Computed values

NiSi [Pnma, orthorhombic], randomly placed Nb atoms on Ni sites, concentration 24% on the nickel sublattice, 12.0 per 100 sites overall
functional: PBEsol
remark: the lattice partly rebuilt itself on relaxing; a cell changed shape, which a film might not allow; not fully relaxed
N(EF): 0.40 states/(eV atom)

Ru [P63/mmc], randomly placed Re atoms on Ru sites, 25.0 per 100 lattice sites
functional: r2SCAN on PBEsol geometries
N(EF): 0.75 states/(eV atom)

Mo [Im-3m], randomly placed Ru atoms on Mo sites, 12.0 per 100 lattice sites
functional: PBEsol
N(EF): 0.83 states/(eV atom)

AuAl2 [Fm-3m, cubic], free-standing 1.7 nm thick (100) film, 11-atomic-layer slab with two Al-terminated surfaces
functional: PBEsol + non-self-consistent spin-orbit coupling on rescaled r2SCAN geometries
N(EF): 0.409 states/(eV atom)

NiAl [Pm-3m], randomly placed Nb atoms on Al sites, 11.8 per 100 lattice sites, or 24% of the Al sites, begun with parallel moments
functional: r2SCAN on PBEsol geometries
remark: this functional tends to overestimate metals' moments
N(EF): 0.54 states/(eV atom)

Sc2Al [P63/mmc, hexagonal], randomly placed Al vacancies, concentration 18% on the aluminum sublattice, 5.9 per 100 sites overall
functional: PBEsol
remark: many defects may have changed form on relaxing
N(EF): 1.3 states/(eV atom)

Os2Al3 [I4/mmm, tetragonal], free-standing 0.36 nm thick (101) film, 6 atomic layers, symmetric Al termination, as-cut d12 = 0.59 Å to the subsurface Al layer
functional: PBEsol on rescaled r2SCAN geometries
N(EF): 0.461 states/(eV atom)

ZrSi2 [Cmcm, orthorhombic], free-standing 0.55 nm thick (001) film, 3-layer slab
functional: PBEsol + non-self-consistent spin-orbit coupling on rescaled r2SCAN geometries
N(EF): 0.491 states/(eV atom)

Ta [Im-3m, cubic], randomly placed Zn atoms on Ta sites, c = 3.0/100 per lattice site
functional: PBEsol
N(EF): 1.2 states/(eV atom)

Pd2Si [P-62m, hexagonal], free-standing 0.87 nm diameter [2-1-10] nanowire, 27 atoms per unit cell, composition Pd18Si9
functional: r²SCAN
remark: partly reconstructed from the ideal cut
N(EF): 0.267 states/(eV atom)

PtAl2 [Fm-3m, cubic], free-standing 0.76 nm diameter [110] nanowire, 11 atoms per unit cell, composition Al7Pt4
functional: PBEsol + non-self-consistent spin-orbit coupling on rescaled r2SCAN geometries
remark: run without spin, though it may be magnetic
N(EF): 0.988 states/(eV atom)

Al3Zr [I4/mmm, tetragonal], free-standing 1.94 nm thick (001) film, D0_23 structure, 13-layer slab, both surfaces Al-terminated, cut plane 2.14 Å above the next mixed Al/Zr layer
functional: PBEsol on rescaled r2SCAN geometries
N(EF): 0.463 states/(eV atom)

Pd2Al3 [P-3m1, trigonal], free-standing 0.8 nm thick (10-10) film, 7-atomic-layer slab with two Al-terminated surfaces
functional: r²SCAN
N(EF): 0.233 states/(eV atom)

HfSi2 [Cmcm], free-standing 0.58 nm diameter [001] nanowire, 6 atoms per repeat, as Hf2Si4
functional: PBEsol on rescaled r2SCAN geometries
N(EF): 0.750 states/(eV atom)

Al [Fm-3m, cubic], randomly placed S atoms on Al sites, c = 5.8/100 per lattice site
functional: r2SCAN on PBEsol geometries
remark: many defects may have changed form on relaxing
N(EF): 0.37 states/(eV atom)

amorphous Ru65Ti35, melt-quenched
functional: r2SCAN on PBEsol geometries
remark: one sample is partly crystalline; a learned potential made the glass
DOS at the Fermi level: 0.82 states/(eV atom)

ScAl [Pm-3m, cubic], free-standing 0.45 nm diameter [110] nanowire, 4 atoms per unit cell, composition Al2Sc2
functional: r²SCAN
remark: magnetic here, unlike the bulk, perhaps spuriously; functionals differ widely on its moments
broadened density of states at the Fermi level (EF in the band gap): 0.0004 states/(eV atom)

Cu [Fm-3m, cubic], randomly placed Ti atoms on Cu sites, c = 12.0/100 per lattice site
functional: r2SCAN on PBEsol geometries
N(EF): 0.48 states/(eV atom)

Ni [Fm-3m, cubic], free-standing 0.8 nm thick (111) film, 4-layer slab
functional: r2SCAN on rescaled PBEsol geometries
N(EF): 1.04 states/(eV atom)

Al3Sc [Pm-3m, cubic], randomly placed Pd atoms on Al sites, concentration 16% on the aluminum sublattice, 12.0 per 100 sites overall
functional: PBEsol
N(EF): 0.43 states/(eV atom)

Ti [P63/mmc, hexagonal], free-standing 0.46 nm thick (0001) film, 2-layer slab
functional: r²SCAN
remark: magnetic here, unlike the bulk, perhaps spuriously
N(EF): 0.480 states/(eV atom)

Co2Si [Pnma], randomly placed interstitial O atoms, 12.0 per 100 lattice sites, begun with parallel moments
functional: r2SCAN on PBEsol geometries
remark: any ferromagnetism of this host is weak, and may not be real; this functional tends to overestimate metals' moments
N(EF): 0.46 states/(eV atom)

VSi2 [P6222], free-standing 0.82 nm diameter [0001] nanowire, 27 atoms per repeat, as V9Si18
functional: RPBE on rescaled r2SCAN geometries
N(EF): 0.448 states/(eV atom)

W [Im-3m], free-standing 1.12 nm thick (110) film, 5 atomic layers, with 7 F atoms/nm² adsorbed in an ordered layer on the top face
functional: RPBE on rescaled r2SCAN geometries
density of states at the Fermi energy per conductor atom: 0.646 states/(eV atom)

TaP [I41md, tetragonal], free-standing 0.57 nm thick (001) film, 4 atomic layers thick, inequivalent surfaces, Ta-terminated top covered by an ordered oxygen overlayer at 9 atoms nm⁻²
functional: PBEsol + non-self-consistent spin-orbit coupling on rescaled r2SCAN geometries
density of states at the Fermi energy per conductor atom: 0.336 states/(eV atom)

Ta2Si [I4/mcm, tetragonal], free-standing 1.76 nm thick (101) film, 27-atomic-layer slab, Ta-terminated on both sides, unrelaxed spacing of 0.34 Å to the subsurface Si layer
functional: PBEsol on rescaled r2SCAN geometries
N(EF): 0.659 states/(eV atom)

amorphous Ru35Zr65, melt-quenched
functional: PBEsol
remark: not fully relaxed; a learned potential made the glass
DOS at the Fermi level: 0.94 states/(eV atom)

Ru2Al3 [I4/mmm, tetragonal], free-standing 1.43 nm thick (001) film, 10-atomic-layer slab, Al-terminated on both sides, unrelaxed spacing of 1.26 Å to the subsurface Ru layer
functional: PBEsol on rescaled r2SCAN geometries
N(EF): 0.205 states/(eV atom)

amorphous W54Si36C10, melt-quenched
functional: r2SCAN on PBEsol geometries
remark: a learned potential made the glass
DOS at the Fermi level: 0.43 states/(eV atom)

CoSi2 [Fm-3m, cubic], randomly placed Ir atoms on Co sites, concentration 9% on the cobalt sublattice, 2.9 per 100 sites overall
functional: PBEsol
N(EF): 0.32 states/(eV atom)

Al3Ti [I4/mmm, tetragonal], antisite disorder, D0₂₂ structure, antisite disorder with LRO S = 0.00 (1 ordered, 0 random), initial magnetic moments parallel
functional: r2SCAN on PBEsol geometries
remark: a cell changed shape, which a film might not allow; this functional tends to overestimate metals' moments; relaxed without spin
N(EF): 0.57 states/(eV atom)
total energy per atom referenced to the perfect lattice: 0.228 eV per atom

Ni2Si [Pnma, orthorhombic], free-standing 0.74 nm thick (100) film, 18 atomic layers, symmetric Ni termination, as-cut d12 = 0.63 Å to the subsurface Ni layer
functional: RPBE on rescaled r2SCAN geometries
N(EF): 0.648 states/(eV atom)